## Au6Ga2Sb [C2/m]
r2SCAN meta-GGA results
width of the energy range where the principal components of Re ε differ in sign: 0.00 eV
mean imaginary part of the interband dielectric function from 800 to 2500 nm: 69

## CuC5O2N2H3Br [Pmc2_1, #26]
r2SCAN+rVV10 results
width of the energy range where the principal components of Re ε differ in sign: 0.66 eV
mean imaginary part of the interband dielectric function from 800 to 2500 nm: 0.11

## Ca3Pd5Al2 [P4/mbm]
r2SCAN meta-GGA results
width of the energy range where the principal components of Re ε differ in sign: 0.00 eV
mean imaginary part of the interband dielectric function from 800 to 2500 nm: 33

## Cu2AuSi [Pmm2, #25]
r2SCAN meta-GGA results
width of the energy range where the principal components of Re ε differ in sign: 0.00 eV
mean imaginary part of the interband dielectric function from 800 to 2500 nm: 30

## V2NiRh [I4/mmm, #139]
r2SCAN meta-GGA results
width of the energy range where the principal components of Re ε differ in sign: 0.00 eV
mean imaginary part of the interband dielectric function from 800 to 2500 nm: 41

## InTeS [Cmcm, #63]
r2SCAN+rVV10 results
width of the energy range where the principal components of Re ε differ in sign: 1.21 eV
mean imaginary part of the interband dielectric function from 800 to 2500 nm: 1.9

## Rh3CuB2 [C2/m, #12]
r2SCAN meta-GGA results
width of the energy range where the principal components of Re ε differ in sign: 0.00 eV
mean imaginary part of the interband dielectric function from 800 to 2500 nm: 37

## Sr2IrPd3Ge4 [P-4m2]
r2SCAN meta-GGA results
width of the energy range where the principal components of Re ε differ in sign: 0.00 eV
mean imaginary part of the interband dielectric function from 800 to 2500 nm: 35

## CaMgIr [Pnma, #62]
r2SCAN meta-GGA results
width of the energy range where the principal components of Re ε differ in sign: 0.00 eV
mean imaginary part of the interband dielectric function from 800 to 2500 nm: 29

## MgAg2Zn2 [C2/m, #12]
r2SCAN meta-GGA results
width of the energy range where the principal components of Re ε differ in sign: 0.00 eV
mean imaginary part of the interband dielectric function from 800 to 2500 nm: 32

## TaNb14Pd [Cmmm]
r2SCAN meta-GGA results
width of the energy range where the principal components of Re ε differ in sign: 0.00 eV
mean imaginary part of the interband dielectric function from 800 to 2500 nm: 55

## MgAg7Zn2Sb2 [Cmmm]
r2SCAN meta-GGA results
width of the energy range where the principal components of Re ε differ in sign: 0.00 eV
mean imaginary part of the interband dielectric function from 800 to 2500 nm: 48

## HfRu6Al5 [Immm, #71]
r2SCAN meta-GGA results
width of the energy range where the principal components of Re ε differ in sign: 0.00 eV
mean imaginary part of the interband dielectric function from 800 to 2500 nm: 31

## YNi4Zn2 [I4/mmm, #139]
r2SCAN meta-GGA results
width of the energy range where the principal components of Re ε differ in sign: 0.00 eV
mean imaginary part of the interband dielectric function from 800 to 2500 nm: 45

## Mg3Au2Ga3 [Cmcm]
r2SCAN meta-GGA results
width of the energy range where the principal components of Re ε differ in sign: 0.00 eV
mean imaginary part of the interband dielectric function from 800 to 2500 nm: 51

## Zr2MnZn [P4/mmm, #123]
r2SCAN meta-GGA results
width of the energy range where the principal components of Re ε differ in sign: 0.00 eV
mean imaginary part of the interband dielectric function from 800 to 2500 nm: 38

## Ca2TiNbN4 [P2/m, #10]
r2SCAN meta-GGA results
width of the energy range where the principal components of Re ε differ in sign: 0.00 eV
mean imaginary part of the interband dielectric function from 800 to 2500 nm: 0.73

## BaPt2Zn [R-3m, #166]
r2SCAN meta-GGA results
width of the energy range where the principal components of Re ε differ in sign: 0.00 eV
mean imaginary part of the interband dielectric function from 800 to 2500 nm: 14

## Mg3Ag3Zn2Ga [P-62m]
r2SCAN meta-GGA results
width of the energy range where the principal components of Re ε differ in sign: 0.00 eV
mean imaginary part of the interband dielectric function from 800 to 2500 nm: 57

## La3Ag4Ga4 [Immm, #71]
r2SCAN meta-GGA results
width of the energy range where the principal components of Re ε differ in sign: 0.00 eV
mean imaginary part of the interband dielectric function from 800 to 2500 nm: 34

## Ca2PdAg6 [C2/m]
r2SCAN meta-GGA results
width of the energy range where the principal components of Re ε differ in sign: 0.00 eV
mean imaginary part of the interband dielectric function from 800 to 2500 nm: 36

## Zr3Pd2Pt [P2_1/m, #11]
r2SCAN meta-GGA results
width of the energy range where the principal components of Re ε differ in sign: 0.00 eV
mean imaginary part of the interband dielectric function from 800 to 2500 nm: 41

## HfTiC [C2/m]
r2SCAN meta-GGA results
width of the energy range where the principal components of Re ε differ in sign: 0.00 eV
mean imaginary part of the interband dielectric function from 800 to 2500 nm: 28

## Mg2Pd2Si3 [C2/m, #12]
r2SCAN meta-GGA results
width of the energy range where the principal components of Re ε differ in sign: 0.00 eV
mean imaginary part of the interband dielectric function from 800 to 2500 nm: 28

## Mg3Cu5 [Cmmm, #65]
r2SCAN meta-GGA results
width of the energy range where the principal components of Re ε differ in sign: 0.00 eV
mean imaginary part of the interband dielectric function from 800 to 2500 nm: 15

## SrNi2Ge2 [P4/nmm]
r2SCAN meta-GGA results
width of the energy range where the principal components of Re ε differ in sign: 0.00 eV
mean imaginary part of the interband dielectric function from 800 to 2500 nm: 39

## CsCo2S2 [I4/mmm, #139]
r2SCAN meta-GGA results
width of the energy range where the principal components of Re ε differ in sign: 0.28 eV
mean imaginary part of the interband dielectric function from 800 to 2500 nm: 3.4

## PdPtBi4 [P4/mmm, #123]
r2SCAN+rVV10 results
width of the energy range where the principal components of Re ε differ in sign: 0.00 eV
mean imaginary part of the interband dielectric function from 800 to 2500 nm: 47

## Sr2Ag6ZnIn [C2/m, #12]
r2SCAN meta-GGA results
width of the energy range where the principal components of Re ε differ in sign: 0.00 eV
mean imaginary part of the interband dielectric function from 800 to 2500 nm: 41

## U4Al7Si5 [I4/mmm, #139]
r2SCAN meta-GGA results
width of the energy range where the principal components of Re ε differ in sign: 0.00 eV
mean imaginary part of the interband dielectric function from 800 to 2500 nm: 52

## PdCu3Al4 [P4/mmm, #123]
r2SCAN meta-GGA results
width of the energy range where the principal components of Re ε differ in sign: 0.00 eV
mean imaginary part of the interband dielectric function from 800 to 2500 nm: 44

## CaMg3 [Cmcm]
r2SCAN meta-GGA results
width of the energy range where the principal components of Re ε differ in sign: 0.00 eV
mean imaginary part of the interband dielectric function from 800 to 2500 nm: 42